DFT results

HSE predicts that a neutral Ge-on-Cu antisite defect (Ge<sub>Cu</sub>) (5-fold site) in tetragonal Ca<sub>2</sub>Cu<sub>3</sub>ZnGe<sub>4</sub> (#115) (30-atom supercell, referenced to the pure elements) (remark: doubtful: it includes the strain energy of another functional's geometry) has a ΔE<sub>f</sub> of 0.53 eV.
SCAN+rVV10 predicts that a neutral Ti-on-Al antisite defect (Ti<sub>Al</sub>) in tetragonal TiAgAl<sub>2</sub> (#123) (32-atom supercell, referenced to the pure elements) (remark: doubtful: it includes the strain energy of another functional's geometry) has a ΔE<sub>f</sub> of 0.54 eV.
r²SCAN predicts that a neutral Ge-on-Bi antisite defect (Ge<sub>Bi</sub>) in monoclinic La<sub>6</sub>GeBi<sub>2</sub>Te<sub>3</sub> (#12) (36-atom supercell, referenced to the pure elements) has a ΔE<sub>f</sub> of 0.33 eV.
SOGGA predicts that a neutral La-site vacancy (V<sub>La</sub>) (site 1 of 3) in rhombohedral La<sub>5</sub>As<sub>4</sub>Bi (#166) (40-atom supercell, referenced to the pure elements) (remark: doubtful: it includes the strain energy of another functional's geometry) has a ΔE<sub>f</sub> of 6.66 eV.
MACE-MPA-0 (machine-learned potential) predicts that a neutral Ta-site vacancy (V<sub>Ta</sub>) in tetragonal SrTa<sub>2</sub>O<sub>6</sub> (strontium metatantalate) (#123) (36-atom supercell, referenced to the pure elements) has a ΔE<sub>f</sub> of 14.97 eV.
vdW-DF-cx predicts that a neutral H interstitial in MgNbPt2 (P4/mmm) (32-atom cell, from the pure elements) (remark: doubtful: it includes the strain energy of another functional's geometry) has a ΔE<sub>f</sub> of 0.12 eV.
HSE predicts that the neutral Ag self-interstitial (Ag<sub>i</sub>) in orthorhombic AgCuIn<sub>4</sub> (#69) (24-atom supercell, referenced to the pure elements) (remark: doubtful: it includes the strain energy of another functional's geometry) has a ΔE<sub>f</sub> of 0.48 eV.
SCAN+rVV10 predicts that a neutral N-site vacancy (V<sub>N</sub>) (site 5 of 6) in orthorhombic GaAl<sub>5</sub>N<sub>6</sub> (#38) (48-atom supercell, referenced to the pure elements) (remark: doubtful: it includes the strain energy of another functional's geometry) has a ΔE<sub>f</sub> of 6.11 eV.